DFT results

Task: estimate the transition-state theory on optB88-vdW//r2SCAN+rVV10 (no better than guessing on published processes) result for the initial uptake of tricarbonyl(trimethylenemethane)ruthenium after the inhibitor aniline (100 Pa; a layer with a one-molecule gap in each cell wherever it stays) on TiN(100) (bare) versus OH-terminated a-SiO<sub>2</sub> at 4.1 per nm² (under 10 Pa of precursor) (remark: r2SCAN+rVV10 missed its lab check on sticking probabilities; first steps on ideal surfaces, not a film's selectivity; one patch of a glass that a learned potential made; the limits are for a further step that takes 1 s or no time; the reference surface relaxed to a lower form; the slab has a lower form; this approach missed its lab check on selectivity; uptake on TiN(100) is rough).
Answer: lower bound of log10 of the TiN(100)-to-SiO<sub>2</sub> uptake-rate ratio at 150 °C -12.8, lower bound of log10 of the TiN(100)-to-SiO<sub>2</sub> uptake-rate ratio at 250 °C -12.8, lower bound of log10 of the TiN(100)-to-SiO<sub>2</sub> uptake-rate ratio at 350 °C -12.7, upper bound of the log10 uptake-rate ratio of TiN(100) to SiO<sub>2</sub> at 150 °C -4.7, upper bound of the log10 uptake-rate ratio of TiN(100) to SiO<sub>2</sub> at 250 °C -1.8 and upper bound of the log10 uptake-rate ratio of TiN(100) to SiO<sub>2</sub> at 350 °C 0.4